First-principles data

1. C12H22O4Pb (space group P-1): r2SCAN+rVV10 field gradient Vzz (Pb) -24.8 ×10²¹ V/m², field gradient's asymmetry (Pb) 0.46